crystal & symmetry & method & computed band gap [eV] \\
\hline
AlPu$_3$S$_6$ & Cmc2$_1$ & HSE06 & 2.46 \\